crystal, space group, functional, density of states within about 0.4 eV of the Fermi level [states/eV per atom]
Sr2Pd5Cd5, P-6m2, SCAN, 0.389